Calculated properties

Au3 Mg2 Sc2 Zn1 [P-4m2, #115], point defect Pb$_{Mg}$, 1 in 8 by OFR2 => density of states N(E) averaged over approximately E$_F$ ± 0.4 eV 0.467 states/eV per atom
scheelite-type UGeO$_4$ (001), 5.5 Å film by MS-B86bl => maximum local spin moment 1.982 μB
Nb1 Ru6 V2 Zn3 [Immm, #71] by LDA (VWN) => density of states N(E) averaged over approximately E$_F$ ± 0.4 eV 0.831 states/eV per atom
rutile-type SiO$_2$ (100), 6.3 Å film by DFT-LDA (remark: doubtful: it includes the strain energy of another functional's geometry) => specific surface energy 1.66 J/m²; vs lab value: SiO2 (amorphous, fused silica): mean surface energy = 0.3 J/m² (approximate, solid-vapour)
Al3 As1 P2 [P-4m2, #115], neutral point defect V$_{Al}$ (site 4 of 4), 48-atom cell, from the pure elements by GGA-PBEsol => E$_f$ 3.97 eV
Hg1 S1 Te2 Zn2 [Cm, #8] by GGA-PBEsol => lattice parameter a 7.313 Å, cell length b 4.229 Å, length of lattice vector c 10.47 Å, calculated density 6.343 g/cc, mean distance to the closest neighbouring atom 2.518 Å, average distance d$_{avg}$ from Te to the 4 nearest atoms 2.683 Å
Ca2 Mg3 Y1 (110) [P4/mmm, #123], 5.4 Å film by r²SCAN (remark: doubtful) => density of states N(E) averaged over approximately E$_F$ ± 0.2 eV 0.929 states/eV per atom
Ca1 Ir1 O4 (010) [P2$_1$/c, #14], 5.1 Å film by r2SCAN+D3(BJ)-ATM => ionization potential (IP) 5.65 eV
P1 Ru1 S1 (100) [P2$_1$/c, #14], 10.7 Å film by GW (G0W0 from r2SCAN) => computed bandgap energy 0.94 eV
W6Mo [Fmmm] by DFT-LDA => density of states N(E) averaged over approximately E$_F$ ± 0.2 eV 0.514 states/eV per atom
Bi2SbTe4 [Imma] by HSE => heat of formation -0.13 eV/atom
Mg2 Ti1 Zr2 (110) [I4/mmm, #139], 8.5 Å film by r²SCAN => mean distance to the closest neighbouring atom 2.939 Å, slab thickness between the outermost nuclei 6.721 Å, minimum distance between any two atoms 2.803 Å
C3 N2 Zr6 [C2/m, #12] by r²SCAN => lattice parameter a 5.736 Å, cell length b 9.912 Å, length of lattice vector c 5.700 Å, calculated density 6.652 g/cc, mean distance to the closest neighbouring atom 2.247 Å, lattice parameter β (conventional cell) 109.6 degrees
Al1 Sc4 Zn3 [R-3m, #166], neutral point defect V$_{Sc}$ (14-fold site), 32-atom cell, from the pure elements by r²SCAN => E$_f$ 2.36 eV
Pd3 Sc2 Zr1 (110) [P4/mmm, #123], 4.6 Å film by r²SCAN => specific surface energy 1.29 J/m²
Ca1 Pt1 Zn3 (110) [Cmcm, #63], 15.4 Å film by r²SCAN => work function 3.94 eV
Pd4 Te1 (110) [P-42$_1$c, #114], 3.8 Å film by r²SCAN => density of states N(E) averaged over approximately E$_F$ ± 0.2 eV 0.957 states/eV per atom
Al1 Pd3 Pt4 [I4/mmm, #139] by HSE => density of states N(E) averaged over approximately E$_F$ ± 0.4 eV 0.726 states/eV per atom
ordered SnS$_{1.5}$Te$_{0.5}$ [P1, #1], point defect Se$_{Te}$ (site 1 of 2), 1 in 4 by r2SCAN+D3(BJ) => substitution energy -0.59 eV
InGa6P3Sb4 [Cm], neutral P-on-Ga antisite (site 3 of 6), 42-atom cell, from the pure elements by SevenNet-0 (machine-learned potential) => E$_f$ 1.00 eV
Ba1 Cl1 N1 Sr1 (11-20) [R3m, #160], 3.9 Å film by HSE12s => ionization potential (IP) 2.95 eV
Nd1 Te3 [Cmcm, #63], sheet, 2 layers by rVV10 (remark: doubtful) => density of states N(E) averaged over approximately E$_F$ ± 0.2 eV 0.514 states/eV per atom
Cu1 K1 Te1 [P-6m2, #187] by GGA-PBEsol (remark: without LO-TO splitting) => maximum zone-center phonon frequency (no LO-TO splitting) 191 cm-1
Al1 Cs2 F6 Na1 [Fm-3m, #225], neutral point defect V$_{F}$, 40-atom cell, from the pure elements by HSE (remark: doubtful: it includes the strain energy of another functional's geometry) => E$_f$ 6.79 eV